Simulation summary

Crystal	Case	Functional	S(TS) − S(separated reactants) at 298 K and 1 bar on the doublet spin surface [J/(mol K)]	ZPE contribution to ΔH‡ relative to the separated reactants on the doublet surface [kJ mol⁻¹]
gas-phase abstraction Ir(EtCp)(chd) + OH → Ir(cyclo[C(CH2CH2)CHCHCHCH])(chd) + H2O	chd: 1,3-cyclohexadiene	ωB97X-D3(BJ)	-148.3	-4.3